First-principles data

formula	case	functional	remark	result
COH* → OH* + C* on Co/Si-terminated CoSi(100)	-	r2SCAN+rVV10//rev-vdW-DF2	not checked against measurements; the surface itself rearranges; the energy of spin polarization is rev-vdW-DF2's; the slab's lower magnetic state isn't used	reaction energy (each species adsorbed separately) -0.53 eV
*CCHCHCCHCHC → *CCHCHCCHCC + *H over Rh(211)	-	r2SCAN+rVV10//rev-vdW-DF2	not checked against measurements; the slab's lower magnetic state isn't used	reaction energy (each species adsorbed separately) 0.53 eV
α-cristobalite SiO₂(101) with 4.9 single Si-OH groups per nm²	reaction O-Hf(NEt2)3* + H → O-Hf(NEt2)2(NEtCHMe)* + H2 (hydrogen abstraction by a radical; following O-H* + Hf(NEt2)4 → O-Hf(NEt2)3* + HNEt2; the grafted Hf is bonded to one O and one OH of the surface), surface cell area 1.63 nm²	rev-vdW-DF2//r2SCAN+rVV10	not checked against measurements	reaction energy (from the separated reactants to the separated products) -0.89 eV; reaction energy (from the separated reactants to the adsorbed products, before desorption) -0.94 eV; desorption energy of the gaseous product 0.04 eV
W(110), with half a layer of O in threefold hollows (2×1)	reaction MoF6 → MoF5* + F*, 1.13 nm² cell	rev-vdW-DF2//r2SCAN+rVV10	not checked against measurements; other bonds change too	reaction energy (from the separated reactants to the adsorbed products) -1.24 eV
elementary step SiBrI₂* + * → SiI₂* + Br* on Mo₃Si(110) with Si termination	-	r2SCAN+rVV10//rev-vdW-DF2	not checked against measurements	reaction energy (each species adsorbed separately) 0.16 eV
TaF₅* + AlCl₃* → AlCl₃F* + TaF₄* step on the (110) surface of Al₃Ta with Al termination	-	RPBE//rev-vdW-DF2	this method puts whole depositions too far uphill	reaction energy (each species adsorbed separately) -0.27 eV
non-crystalline Al₂O₃	reaction Al-O + H2 → Al-H + H-O of one molecule with one Al-O bond, local geometry of one bond selected for a low transition state: length 1.72 Å, Al–O–Al angles involving it 127° and 148°, 4 O nearest neighbours at the attacked Al, 3 Al at the leaving O	r2SCAN+rVV10	this method missed its lab check on reaction energies; a learned potential made the glass; other bonds change too; the search is unsure in glasses with a metal; the attacked bond doesn't fully break; includes a lasting rearrangement of the glass	reaction energy (from the free gas and the empty glass, negative if favourable) 0.74 eV
reaction Mo(N(CH3)2)* + O* → Mo(CH3NCH2)* + OH* on Mo(110)	-	r2SCAN+rVV10//rev-vdW-DF2	this method puts whole depositions too far uphill	reaction energy (each species adsorbed separately) 0.30 eV
Sb-substituted, otherwise H-terminated Si(001)-2×1 (a single Sb, paired with the first atom in its dimer)	reaction Cl* + H* → HCl(g) (recombinative desorption) at neighbouring atoms of two dimers in one row (Si-Cl and Si-H), bare Sb (no H), cell area 2.36 nm²	HSE06-D3(BJ)//r2SCAN+rVV10	not checked against measurements	reaction energy (to the separated products) 3.18 eV
H-terminated Si(001)-(2×1) except at the reaction site	reaction H* + Cl* → HCl(g) (recombinative desorption) at the two atoms of one dimer (Si-H and Ge-Cl), surface cell area 2.36 nm²	HSE06-D3(BJ)//r2SCAN+rVV10 with a CCSD(T) cluster correction	not checked against measurements	reaction energy (to the separated products) 2.46 eV; reaction energy (to the adsorbed products, before desorption) 2.39 eV; desorption energy of the gaseous product 0.06 eV
GaN(10-10) clean surface	reaction NH3(g) → NH2* + H* (dissociative adsorption; NH2 goes to the Ga atom and H to the N atom) at two bonded surface atoms (bare Ga and bare N), surface cell area 1.32 nm²	HSE06-D3(BJ)//r2SCAN+rVV10	not checked against measurements; a state may be no true minimum	reaction energy (from the separated reactants to the product) -2.01 eV
dissociation of adsorbed N₂ to 2 adsorbed N atoms on the Si termination of PtSi(011) (cell with b < a < c)	-	r2SCAN+rVV10//rev-vdW-DF2	not checked against measurements; the surface itself rearranges	reaction energy (each species adsorbed separately) 1.25 eV
F-terminated Si(100)-(2×1), one F per dimer atom	etch step (*Ge)SiF3 + F2(g) → *GeF + SiF4(g) (F2 breaking the last Si-Ge back bond; once the site has reacted with 2 F2; Ge in place of two of the site's Si neighbours), surface unit cell of 1.18 nm²	ωB97M-V//r2SCAN+rVV10	not checked against measurements	reaction energy (from the separated reactants to the separated products) -6.78 eV
non-crystalline Y₂Si₂O₇	reaction Si-O + H2O → Si-OH + H-O of one molecule with one Si-O bond, for one 1.57 Å Si–O bond chosen for a low-energy transition state, attacked Si bonded to 4 O, leaving O bonded to 1 Si and 1 Y with a bond angle of 139°	PBE0-D3(BJ) on r2SCAN+rVV10 geometries	the same calculation in r2SCAN+rVV10 missed its lab check on reaction energies; a learned potential made the glass; other bonds change too; the search is unsure in glasses with a metal; the attacked bond doesn't fully break; includes a lasting rearrangement of the glass	reaction energy (from the free gas and the empty glass, negative if favourable) -0.49 eV
*NHNH → *NHN + *H over Ni(111)	-	RPBE//rev-vdW-DF2	not checked against measurements	reaction energy (each species adsorbed separately) -0.25 eV
CH₂CCHC* dissociation to CHCCHC* and H* on NiSi(010) with mixed Ni/Si termination (indexed with b < a < c)	-	rev-vdW-DF2	not checked against measurements; the surface itself rearranges	reaction energy (each species adsorbed separately) 0.66 eV
the reaction CH3NC(CH2)NCH2* → CH3NC(CH2)NCH* + H* on Ru(10-11)	-	r2SCAN+rVV10//rev-vdW-DF2	not checked against measurements	reaction energy (each species adsorbed separately) -0.44 eV
reaction AlH(CH₃)Br* → AlHBr* + CH₃* on Al-terminated γ-TiAl(110)	-	optB88-vdW//rev-vdW-DF2	this method puts whole depositions too far uphill	reaction energy (each species adsorbed separately) 0.38 eV
TiN(100) (clean surface)	reaction PhSH → SH* + C6H5* (PhSH = benzenethiol), 1.16 nm² surface unit cell	optB88-vdW//r2SCAN+rVV10	not checked against measurements	reaction energy (from the separated reactants to the adsorbed products) -1.45 eV
otherwise clean Ge(001) surface in its 2×1 reconstruction under −1.5% in-plane strain	reaction H* + H* → H2(g) (recombinative desorption) at the two atoms of one dimer (Ge-H and Ge-H), surface cell area 2.48 nm²	HSE06-D3(BJ)//r2SCAN+rVV10	not checked against measurements; other bonds change too; the surface rearranged as it relaxed	reaction energy (to the separated products) 1.19 eV; reaction energy (to the adsorbed products, before desorption) 1.08 eV; desorption energy of the gaseous product 0.10 eV
Al(C₂H₅)₃Cl* → Al(C₂H₅)₃* + Cl* on Al/Sc-terminated Al₃Sc(111)	-	rev-vdW-DF2	this method puts whole depositions too far uphill	reaction energy (each species adsorbed separately) -0.47 eV
dissociation of Al(Me-amd)I* into AlI* and Me-amd* on Al/Ni-terminated NiAl(110)	Me-amd: N,N'-dimethylacetamidinate	r2SCAN+rVV10//rev-vdW-DF2	this method puts whole depositions too far uphill	reaction energy (each species adsorbed separately) 0.57 eV
reaction TiCpCl3* → TiCpCl2* + Cl* on Si-terminated C49-TiSi2(021) (axes a < c < b)	-	rev-vdW-DF2	this method puts whole depositions too far uphill; the surface itself rearranges	reaction energy (each species adsorbed separately) -1.94 eV
Si(001)-2x1:H containing one surface Ga atom, placed at the closest like site that is not a bonded neighbour of the reaction site	reaction H* + H* → H2(g) (recombinative desorption) at neighbouring atoms of two dimers in one row (Si-H and Si-H), bare Ga (no H), cell area 2.36 nm²	HSE06-D3(BJ)//r2SCAN+rVV10	not checked against measurements	reaction energy (to the separated products) 2.32 eV; reaction energy (to the adsorbed products, before desorption) 2.24 eV; desorption energy of the gaseous product 0.08 eV
amorphous Si₃N₄ surface with 4.3 NH₂ nm⁻² and 4.3 NH nm⁻²	reaction hexyne → C6H10* (in which the surface's Si-N bond parts; hexyne = 3-hexyne), 1.16 nm² surface unit cell	rev-vdW-DF2//r2SCAN+rVV10	not checked against measurements; its edge-sharing tetrahedra may be unusually reactive; one patch of a glass that a learned potential made; the reference surface relaxed to a lower form; the slab has a lower form; the surface rearranged as it relaxed	reaction energy (from the separated reactants to the adsorbed products, with the surface annealed) -1.69 eV
surface reaction Ti(C₂H₄)F₃_ads → TiF₃_ads + C₂H₄_ads on Al₃Ti(110), Al termination	-	rev-vdW-DF2	this method puts whole depositions too far uphill	reaction energy (each species adsorbed separately) 0.71 eV
elementary step SiH₂N(CH₃)₂* + * → SiHN(CH₃)₂* + H* on Mo₅Si₃(110) with Si termination	-	optB88-vdW//rev-vdW-DF2	not checked against measurements	reaction energy (each species adsorbed separately) -0.11 eV
Si₅₂N₅₆H₁₆ model of Si-rich a-SiN:H with 13% hydrogen content	reaction Si-N + H2O → Si-OH + H-N of one molecule with one Si-N bond, single typical site: bond length 1.71 Å, Si under attack with 4 N neighbors, departing N with 3 Si neighbors and angles to the bond of 105° and 117°	PBE0-D3(BJ) on r2SCAN+rVV10 geometries	the same calculation in r2SCAN+rVV10 missed its lab check on reaction energies; the glass is a bond-switching model; other bonds change too; the attacked bond doesn't fully break	reaction energy (from the free gas and the empty glass, negative if favourable) 0.18 eV
MoF₅* → MoF₄* + F* on the Mo/N-terminated β-Mo₂N(001) surface	-	rev-vdW-DF2	this method puts whole depositions too far uphill	reaction energy (each species adsorbed separately) -0.33 eV
elementary step CNH₂* + * → CNH* + H* on CoSi₂(111) with Si termination	-	rev-vdW-DF2	not checked against measurements	reaction energy (each species adsorbed separately) 0.16 eV
reaction Cu(iPr-amd)* → Cu* + iPr-amd* on Al-terminated θ-CuAl2(001)	iPr-amd: N,N'-diisopropylacetamidinate	rev-vdW-DF2	this method puts whole depositions too far uphill; the surface itself rearranges	reaction energy (each species adsorbed separately) -0.09 eV
CH₂CH* → C₂H₂* + H* on Al/Ir-terminated IrAl(110)	-	RPBE//rev-vdW-DF2	not checked against measurements	reaction energy (each species adsorbed separately) -0.45 eV